First-principles data

compound, symmetry, functional, harmonic mean of the directional hole effective masses [mₑ], median optical transition energy [eV]
Sb4Se2S3, No. 15, r2SCAN+D3(BJ), 0.235, 3.510